Zr4PtCu (P4/mmm), neutral Cu vacancy, 24-atom cell, from the pure elements by PBEsol => E$_{form}$ 1.21 eV
S$_5$SeSn$_3$, substitutional P on the S site (P$_\text{S}$) (site 2 of 2) in a sheet, 1-in-20 replacement by HISS (remark: doubtful: differences from other cells or methods may come from unequal k-meshes, smearings or other settings) => theoretical max. energy gap near E$_F$ 1.366 eV, theoretical energy of the lowest unoccupied state relative to the highest occupied state 0.650 eV
GaNiZr (P-62m) by r2SCAN => N(E) within ~0.4 eV of E$_F$ 0.434 states/eV per atom
NbTa$_2$ (I4/mmm), (100) surface plane, 8.2 Å thin film by HISS+SOC => N(E) within ~0.2 eV of E$_F$ 0.654 states/eV per atom
SSc$_2$Si, (11-20) slab, t$_{film}$ ≈ 7 Å, surface ∥ parent {110}_cubic, outermost Sc → Ga by mTASK => WF 4.15 eV
GePSbZn (I2$_1$2$_1$2$_1$) by r2SCAN => polycrystalline transverse sound velocity 2.816 km/s, elastic Debye temperature θ$_D$ 322.8 K
Hf4AlP (I422), (100) surface, 9.8 Å film by MS1 => theoretical VBM–CBM gap 0.00 eV
A15 Nb3Ge (Pm-3n), Zn substituting for Nb, 1 in 24 by HSE06 => N(E) within ~0.4 eV of E$_F$ 0.676 states/eV per atom